Calculated properties

GaRhO3 (P63/mmc) by DD-r²SCANH with spin-orbit coupling -> E$_{g}$^dir − E$_{g}$ (DD-r2SCANH) 0.10 eV
gold aluminum telluride (AuAlTe$_{2}$) (I$\bar{4}$2d) by DD-r²SCANH with spin-orbit coupling -> E$_{g}$^dir − E$_{g}$ (DD-r2SCANH) 0.00 eV